DFT results

optB86b-vdW run on untwisted (0°) bilayer CaI2 in the AbC BcA registry, stacking order: bottom → top, anions: uppercase (remark: not checked against measurements) finished: frequency of the shearing vibration between rigid layers = 12.0 1/cm, out-of-plane rigid-layer mode frequency = 24.7 1/cm